DFT results

compound; symmetry; theory; mean distance from the Sn site to its first shell of neighbours [Å]
monoclinic Sn3N2P2; Pm; GGA-PBE; 2.323